Simulation summary

gas-phase dissociation SiH3F⁺ (in loosely held pieces) → SiH2F + H⁺; ωB97M-V//ωB97X-D3(BJ) (remark: not checked against measurements); dissociation energy at 0 K: 6.37 eV
breakup of the free negative ion CHF2CF2⁻ into C2HF3⁻ and F fragments, parent molecule: 1,1,2,2-tetrafluoroethyl radical; ωB97M-V//ωB97X-D3(BJ) (remark: not checked against measurements); dissociation energy at 0 K: 4.79 eV
the gas-phase dissociation Hf(NH2)2(NMe2)2⁺ → Hf(NH2)(NMe2)2⁺ + NH2; ωB97M-V//ωB97X-D3(BJ) (remark: not checked against measurements); dissociation energy at 0 K: 2.97 eV
gas-phase dissociation AlH2(NEtMe)⁺ → AlH2 + NEtMe⁺ (rearranged); ωB97M-V//ωB97X-D3(BJ) (remark: not checked against measurements); dissociation energy at 0 K: 1.29 eV
gas-phase dissociation BMe2I⁺ → BMe2 + I⁺; ωB97M-V//ωB97X-D3(BJ) (remark: not checked against measurements); dissociation energy at 0 K: 4.93 eV
gas-phase dissociation AsH2(SMe)⁺ → AsH(SMe)⁺ + H; ωB97M-V//ωB97X-D3(BJ) (remark: not checked against measurements); dissociation energy at 0 K: 1.80 eV
gas-phase dissociation AlMe(OSiMe3)⁻ → AlMe + OSiMe3⁻; ωB97M-V//ωB97X-D3(BJ) (remark: not checked against measurements); dissociation energy at 0 K: 2.39 eV
loss of Cl⁻ from gaseous WF4Cl⁻ to give WF4; ωB97M-V//ωB97X-D3(BJ) (remark: not checked against measurements); dissociation energy at 0 K: 2.26 eV
gas-phase dissociation nOctSH⁻ (in loosely held pieces) → CH2CH2CH2CH2CH2CH2SH + C2H5⁻, parent molecule: 1-octanethiol; ωB97M-V//ωB97X-D3(BJ) (remark: not checked against measurements; the ion is at best metastable); dissociation energy at 0 K: 3.48 eV
gas-phase dissociation CHF2CF2CHF2⁻ (in loosely held pieces) → CHF2CF2 + CHF2⁻, parent molecule: 1,1,2,2,3,3-hexafluoropropane; ωB97M-V//ωB97X-D3(BJ) (remark: not checked against measurements; the ion is at best metastable); dissociation energy at 0 K: 3.15 eV
gas-phase dissociation Mg(NH2)(OiPr)⁺ → Mg(NH2) + OiPr⁺ (rearranged); ωB97M-V//ωB97X-D3(BJ) (remark: not checked against measurements); dissociation energy at 0 K: 1.13 eV
the gas-phase dissociation n-C3F7I⁻ → n-C3F7 + I⁻, parent molecule: heptafluoro-1-iodopropane; ωB97M-V//ωB97X-D3(BJ) (remark: not checked against measurements); dissociation energy at 0 K: 0.68 eV
Cl⁺ elimination from TaCl4(O2CH)⁺ in vacuum to yield TaCl3(O2CH); ωB97M-V//ωB97X-D3(BJ) (remark: not checked against measurements); dissociation energy at 0 K: 6.49 eV
the gas-phase dissociation CoH(CO)2⁻ → CoH(CO)⁻ + CO; ωB97M-V//ωB97X-D3(BJ) (remark: not checked against measurements; the double hybrid and the other functionals disagree; spin-contaminated); dissociation energy at 0 K: 0.94 eV
the gas-phase dissociation Co(acac)3⁺ → Co(acac)2⁺ + acac, acac: acetylacetonato; ωB97M-V//ωB97X-D3(BJ) (remark: not checked against measurements); dissociation energy at 0 K: 2.05 eV
the gas-phase dissociation AlMe2(PH3)⁻ → AlMe(PH3) + CH3⁻; ωB97M-V//ωB97X-D3(BJ) (remark: not checked against measurements); dissociation energy at 0 K: 2.61 eV